m-HfO2, Li_i–Sr_Hf pair, ground-state structure at each charge state q / HSE06 hybrid DFT (remark: not checked against measurements) / lowest principal value of the elastic dipole tensor for q = -1, E_F = E_VBM (positive = expansive) 15.6 eV / P_2 (principal elastic dipole components ordered P_1 ≤ P_2 ≤ P_3, positive = expansive), q = -1, E_F = E_VBM 18.2 eV / P_1 in the -1 charge state for E_F = E_v (elastic dipole principal values ordered P_1 ≥ P_2 ≥ P_3, positive for dilatation of the crystal) 30.2 eV
zincblende GaP (F-43m), Mg_Ga–Cd_Ga pair, ground-state structure at each charge state q / DD-r²SCAN (remark: not checked against measurements) / lowest principal value of the elastic dipole tensor for q = -1, E_F = E_VBM (positive = expansive) 3.5 eV / P_2 (principal elastic dipole components ordered P_1 ≤ P_2 ≤ P_3, positive = expansive), q = -1, E_F = E_VBM 11.7 eV / P_1 in the -1 charge state for E_F = E_v (elastic dipole principal values ordered P_1 ≥ P_2 ≥ P_3, positive for dilatation of the crystal) 12.3 eV
HfZrO4 (Pc), La on Hf's site next to Ta on Hf's site, an ordered alloy, in its lowest form at each charge / DD-r²SCAN (remark: the spin is unsure; not checked against measurements) / lowest principal value of the elastic dipole tensor for q = -2, E_F = E_VBM (positive = expansive) 12.5 eV / P_2 (principal elastic dipole components ordered P_1 ≤ P_2 ≤ P_3, positive = expansive), q = -2, E_F = E_VBM 16.6 eV / P_1 in the -2 charge state for E_F = E_v (elastic dipole principal values ordered P_1 ≥ P_2 ≥ P_3, positive for dilatation of the crystal) 30.8 eV
4H-SiC, point defect Nb_Si, ground-state structure at each charge state q / DD-r²SCAN (remark: not checked against measurements) / lowest principal value of the elastic dipole tensor for q = -1, E_F = E_VBM (positive = expansive) 10.4 eV / P_2 (principal elastic dipole components ordered P_1 ≤ P_2 ≤ P_3, positive = expansive), q = -1, E_F = E_VBM 16.9 eV / P_1 in the -1 charge state for E_F = E_v (elastic dipole principal values ordered P_1 ≥ P_2 ≥ P_3, positive for dilatation of the crystal) 16.9 eV
Si2N2O (Cmc2_1), B_Si–B_Si pair, ground-state structure at each charge state q / r2SCAN meta-GGA (remark: the supercell may bias an open shell's anisotropy; not checked against measurements) / lowest principal value of the elastic dipole tensor for q = -1, E_F = E_VBM (positive = expansive) -16.0 eV / P_2 (principal elastic dipole components ordered P_1 ≤ P_2 ≤ P_3, positive = expansive), q = -1, E_F = E_VBM -12.9 eV / P_1 in the -1 charge state for E_F = E_v (elastic dipole principal values ordered P_1 ≥ P_2 ≥ P_3, positive for dilatation of the crystal) -11.9 eV
rhombohedral AlLaO3, point defect K_i, in the lowest-energy configuration along its migration path / r2SCAN meta-GGA (remark: rough, as the host's stress is far from linear; a rival form or path lies close; not checked against measurements) / lowest principal value of the elastic dipole tensor for q = +1, E_F = E_VBM (positive = expansive) 27.1 eV / P_2 (principal elastic dipole components ordered P_1 ≤ P_2 ≤ P_3, positive = expansive), q = +1, E_F = E_VBM 29.5 eV / P_1 in the +1 charge state for E_F = E_v (elastic dipole principal values ordered P_1 ≥ P_2 ≥ P_3, positive for dilatation of the crystal) 43.3 eV
alpha-quartz SiO2, Ga_Si–Ga_Si pair, ground-state structure at each charge state q / r2SCAN meta-GGA (remark: not checked against measurements) / minimum principal component of the elastic dipole tensor for q = 0 (positive = expansive) -9.4 eV / middle principal value of the elastic dipole tensor P_ij at q = 0 (positive = expands the crystal) 9.8 eV / largest principal value of the elastic dipole tensor in charge state 0 (positive for lattice expansion) 13.0 eV
cubic Y2O3 (Ia-3), Fe on Y's site, in its lowest form at each charge / r2SCAN meta-GGA (remark: the supercell may bias an open shell's anisotropy; not checked against measurements) / lowest principal value of the elastic dipole tensor for q = +1, E_F = E_VBM (positive = expansive) -18.6 eV / P_2 (principal elastic dipole components ordered P_1 ≤ P_2 ≤ P_3, positive = expansive), q = +1, E_F = E_VBM -12.0 eV / P_1 in the +1 charge state for E_F = E_v (elastic dipole principal values ordered P_1 ≥ P_2 ≥ P_3, positive for dilatation of the crystal) -10.1 eV